crystal & space group & case & theory & remark & result \\
\hline
orthorhombic Cd2SbI & Pna2_1 & - & r2SCAN+rVV10 & - & magnetic moment per atom 0.00 μB/atom \\
orthorhombic MgBeSe2 & Pna2_1 & - & r2SCAN & - & crystallographic density Dx 3.71 g/cm^3; energy above the convex hull of competing phases 39 meV/atom; cohesive energy per atom 3.81 eV atom⁻¹ \\
orthorhombic Sr2OCl2 & Ibam & - & r2SCAN & - & ion-clamped dielectric constant (r²SCAN) 2.94 \\
monoclinic NaTa4O8 & Cm & neutral O vacancy defect, O-rich conditions & r2SCAN & - & E_form 6.08 eV \\
orthorhombic Ni2Te & Cmcm & - & r2SCAN+rVV10 & - & crystallographic density Dx 7.79 g/cm^3; energy above the convex hull of competing phases 65 meV/atom; cohesive energy per atom 4.18 eV atom⁻¹; D(EF) 0.69 per eV per atom \\
rhombohedral ordered W0.125Mo0.875 & R-3m & (11-23) facet & r2SCAN & - & surface energy γ 3.41 J/m2 \\
CsCuO & I4/mmm & - & r2SCAN & - & magnetic moment per atom 0.00 μB/atom \\
AgGa2AsSe2 & I-4m2 & - & r2SCAN+rVV10 & without LO-TO splitting & highest Γ-point phonon frequency 275 1/cm \\
o-MAX TiMo2AlC2 & - & - & r2SCAN & - & particle elongation (Gibbs–Wulff construction) 1.31; equilibrium crystal shape (ECS) flatness 1; percentage area of the main crystallographic form in the equilibrium habit 44 %; area-averaged γ of the equilibrium crystal shape (ECS) 2.21 J/m2; ΔEf (5 nm particle) -0.295 eV atom⁻¹; sphericity Ψ of the equilibrium particle shape 0.89 \\
orthorhombic Cd4OS3 & Pmn2_1 & Si-on-S substitution & r2SCAN, against HSE06's band edges & - & donor ionisation energy (EC − ED) 0.19 eV; deepest defect energy level (above the VBM or below the CBM, whichever is closer) 0.59 eV \\
rhombohedral YCr(BO3)2 & R-3 & - & r2SCAN+U & - & formation energy from the elements -2.99 eV atom⁻¹ \\
CaSn2F6 & P-1 & - & r2SCAN+rVV10 & - & hole polaron level above the VBM 2.28 eV; self-trapping energy of the hole polaron 0.874 eV \\